Calculated properties

## hexagonal LuCo3Be2 in P6/mmm, (21-31) surface
r2SCAN meta-GGA results
surface energy per unit area: 2.37 J m⁻²

## LuRu6P4 in P-6m2, (10-10) surface
r2SCAN meta-GGA results
surface energy per unit area: 2.33 J m⁻²

## MgHf2 in I4/mmm, (001) surface
r2SCAN meta-GGA results
surface energy per unit area: 1.35 J m⁻²

## tetragonal Ba2PdGa7 in P4mm, (001) surface
r2SCAN meta-GGA results
surface energy per unit area: 0.91 J m⁻²

## tetragonal Ba4Hf3TiO12 in P4/mmm, (101) surface
r2SCAN meta-GGA results
surface energy per unit area: 1.27 J m⁻²

## monoclinic Ca5Au2 in C2/c, (111) surface
r2SCAN+rVV10 results
surface energy per unit area: 0.69 J m⁻²

## rhombohedral manganese orthotellurate in R-3, (0001) surface
r2SCAN meta-GGA results
surface energy per unit area: 0.74 J m⁻²

## orthorhombic ScPtGe in Pnma, (201) surface
r2SCAN+rVV10 results
surface energy per unit area: 1.72 J m⁻²

## monoclinic MgAg3Sn in P2_1/m, (001) surface
r2SCAN meta-GGA results
surface energy per unit area: 0.78 J m⁻²

## MgB2O4 in Pbcn, (101) surface
r2SCAN+rVV10 results
surface energy per unit area: 0.72 J m⁻²

## tetragonal MgNi4Al8 in I4/mmm, (111) surface, non-spin-polarized
r2SCAN meta-GGA results
surface energy per unit area: 1.50 J m⁻²

## tetragonal pentamolybdenum trisilicide in I4/mcm, (210) surface
r2SCAN meta-GGA results
surface energy per unit area: 2.61 J m⁻²